Simulation summary

## vacancy-mediated diffusion of substitutional Co paired with a vacancy on the Al sublattice along the Σ3 (111)[1-10] symmetric tilt boundary of CsCl-type RhAl
RPBE results
remark: not checked against measurements
segregation energy from the same defect in bulk RhAl (negative if bound): -0.80 eV